dissociative attachment of a free electron to RuOF₄ (gas phase, products RuOF₃⁻ and F); B2GP-PLYP-D3(BJ)//ωB97X-D3(BJ) (remark: not checked against measurements; a ground state's spin is unsure); minimum energy thermochemically required for the reaction at 0 K -0.27 eV
dissociative ionization of gaseous SnH₃(NH₂) into SnH₂(NH₂) + H⁺ + 2 e⁻ by electron impact; r2SCAN-D4//ωB97X-D3(BJ) (remark: not checked against measurements); minimum energy thermochemically required for the reaction at 0 K 16.52 eV
gas-phase dissociative ionization e⁻ + Cu(nacnac)(CO) → Cu(CO) + nacnac⁺ (rearranged) + 2 e⁻, nacnac: N,N'-dimethyl-2,4-pentanediiminato; ωB97M-V//ωB97X-D3(BJ) (remark: not checked against measurements); minimum energy thermochemically required for the reaction at 0 K 8.79 eV
gas-phase dissociative ionization e⁻ + SeMe(CF3) → SeMe + CF3⁺ + 2 e⁻; r2SCAN-D4//ωB97X-D3(BJ) (remark: not checked against measurements); minimum energy thermochemically required for the reaction at 0 K 11.73 eV
gas-phase ion-pair formation e⁻ + SiI(OMe)2 → Si(OMe)2⁺ + I⁻ + e⁻; PBE0-D3(BJ)//ωB97X-D3(BJ) (remark: not checked against measurements); minimum energy thermochemically required for the reaction at 0 K 6.99 eV
gas-phase dissociative electron attachment e⁻ + NbEtCl4 → NbCl4 + C2H5⁻; r2SCAN-D4//ωB97X-D3(BJ) (remark: not checked against measurements); minimum energy thermochemically required for the reaction at 0 K 1.95 eV
gas-phase dissociative electron attachment e⁻ + SiF3(StBu) → SiF2(StBu) + F⁻; r2SCAN-D4//ωB97X-D3(BJ) (remark: not checked against measurements); minimum energy thermochemically required for the reaction at 0 K 3.42 eV
the gas-phase dissociative ionization e⁻ + PdO2 → PdO + O⁺ + 2 e⁻; r2SCAN-D4//ωB97X-D3(BJ) (remark: not checked against measurements; a ground state's spin is unsure); minimum energy thermochemically required for the reaction at 0 K 16.96 eV
the gas-phase ion-pair formation e⁻ + GaHMe → GaH⁺ + CH3⁻ + e⁻; ωB97M-V//ωB97X-D3(BJ) (remark: not checked against measurements); minimum energy thermochemically required for the reaction at 0 K 9.83 eV
gas-phase dissociative electron attachment e⁻ + Al(tBu)Cl2 → AlCl2 + tBu⁻; r2SCAN-D4//ωB97X-D3(BJ) (remark: not checked against measurements); minimum energy thermochemically required for the reaction at 0 K 2.88 eV
SrF⁺ + F + 2e⁻ channel in electron ionization of gaseous SrF₂; CCSD(T)//ωB97X-D3(BJ) (remark: not checked against measurements); minimum energy thermochemically required for the reaction at 0 K 11.27 eV
the gas-phase dissociative ionization e⁻ + MgH(vinyl) → Mg(vinyl) + H⁺ + 2 e⁻; ωB97M-V//ωB97X-D3(BJ) (remark: not checked against measurements); minimum energy thermochemically required for the reaction at 0 K 16.52 eV
the gas-phase dissociative ionization e⁻ + SiMe3(nPr) → SiMe3 + nPr⁺ (rearranged) + 2 e⁻; B2GP-PLYP-D3(BJ)//ωB97X-D3(BJ) (remark: not checked against measurements); minimum energy thermochemically required for the reaction at 0 K 10.90 eV
the gas-phase ion-pair formation e⁻ + GaBr3(py) → GaBr2(py)⁺ + Br⁻ + e⁻, py: pyridine; ωB97M-V//ωB97X-D3(BJ) (remark: not checked against measurements); minimum energy thermochemically required for the reaction at 0 K 6.49 eV
gas-phase dissociative ionization e⁻ + AsCl2(OEt) → AsCl(OEt) + Cl⁺ + 2 e⁻; r2SCAN-D4//ωB97X-D3(BJ) (remark: not checked against measurements); minimum energy thermochemically required for the reaction at 0 K 16.44 eV
gas-phase dissociative electron attachment e⁻ + GeH2Et2 → GeH2Et + C2H5⁻; CCSD(T)//ωB97X-D3(BJ) (remark: not checked against measurements); minimum energy thermochemically required for the reaction at 0 K 3.47 eV
electron-induced dipolar dissociation of gaseous Pd(O₂CH)₂ into Pd(O₂CH)⁺ and O₂CH⁻; PBE0-D3(BJ)//ωB97X-D3(BJ) (remark: not checked against measurements); minimum energy thermochemically required for the reaction at 0 K 8.96 eV
gas-phase ion-pair formation e⁻ + HNEt2 → CH3CHNHCH2CH3⁺ + H⁻ + e⁻, parent molecule: diethylamine; ωB97M-V//ωB97X-D3(BJ) (remark: not checked against measurements); minimum energy thermochemically required for the reaction at 0 K 8.26 eV
the gas-phase dissociative ionization e⁻ + AsBr → As⁺ + Br + 2 e⁻; ωB97M-V//ωB97X-D3(BJ) (remark: not checked against measurements; an atom's spin-orbit lowering may be too small); minimum energy thermochemically required for the reaction at 0 K 12.18 eV
gas-phase dissociative electron attachment e⁻ + SiH3(nBu) → SiH2(nBu)⁻ + H; CCSD(T)//ωB97X-D3(BJ) (remark: not checked against measurements); minimum energy thermochemically required for the reaction at 0 K 2.67 eV
polar dissociation MoCl₅(SH) + e⁻ → Cl⁻ + MoCl₄(SH)⁺ (weakly associated fragments) + e⁻ in the gas phase; B2GP-PLYP-D3(BJ)//ωB97X-D3(BJ) (remark: not checked against measurements); minimum energy thermochemically required for the reaction at 0 K 5.64 eV
gas-phase dissociative ionization e⁻ + AlH(OtBu) → AlH⁺ + OtBu + 2 e⁻; PBE0-D3(BJ)//ωB97X-D3(BJ) (remark: not checked against measurements); minimum energy thermochemically required for the reaction at 0 K 11.61 eV
gas-phase dissociative electron attachment e⁻ + InMe(nPr) → InMe + nPr⁻; ωB97M-V//ωB97X-D3(BJ) (remark: not checked against measurements); minimum energy thermochemically required for the reaction at 0 K 1.00 eV
gas-phase dissociative ionization e⁻ + SeH(OiPr) → SeH + OiPr⁺ (rearranged) + 2 e⁻; r2SCAN-D4//ωB97X-D3(BJ) (remark: not checked against measurements); minimum energy thermochemically required for the reaction at 0 K 7.73 eV